{"compound": "CoNiCuSi", "space_group": "F-43m", "system": "neutral antisite Ni on the Cu sublattice (Ni(Cu)), calculated in a cell of 32 atoms", "method": "r2SCAN+rVV10", "remark": "doubtful", "net spin magnetisation per cell [Bohr magnetons]": 10.38}
{"compound": "InGa3P3As", "space_group": "Cm", "method": "PBE0", "calculated largest energy gap near the Fermi level [eV]": 2.506, "calculated ε(lowest unoccupied) − ε(highest occupied) [eV]": 2.506}
{"compound": "Al12CoNi2", "space_group": "C2/m", "method": "PET-OMat-S (machine-learned potential)", "K0 [GPa]": 96}
{"compound": "BaRhBiO6 (11-20) surface", "space_group": "P312", "system": "5.4-Å-thick slab", "method": "HSE06", "calculated band gap [eV]": 1.33}
{"compound": "Zr5In3", "space_group": "P6_3/mcm", "system": "neutral interstitial Zr (Zr(i)), Zr-rich limit, 32-atom supercell", "method": "rMS-RPBEl", "remark": "doubtful: it includes the strain energy of another functional's geometry", "formation enthalpy [eV]": 1.35}
{"compound": "SrGe2O5", "space_group": "P-1", "system": "neutral Sr-site vacancy (V(Sr)), calculated in a cell of 48 atoms", "method": "r2SCAN+rVV10", "net spin magnetisation per cell [Bohr magnetons]": 2, "maximum atom-resolved spin moment [Bohr magnetons]": 0.708}
{"compound": "ordered ZnSe0.75Te0.25", "space_group": "Pmm2", "system": "substitutional Cl on the Te site (Cl(Te)), substituted fraction x = 1/4", "method": "r2SCAN+D3(BJ)", "a [angstrom]": 4.169, "cell parameter along the b axis [angstrom]": 8.463, "unit-cell parameter c [angstrom]": 5.271, "mean distance between the dopant and its 4 nearest neighbours [angstrom]": 2.575, "change in cell volume per atom [%]": -1.474}
{"compound": "Hf3Rh3Ni2B", "space_group": "P-62m", "system": "neutral Rh-on-Hf antisite, 27-atom cell, from the pure elements", "method": "PBEsol", "formation enthalpy [eV]": 1.55}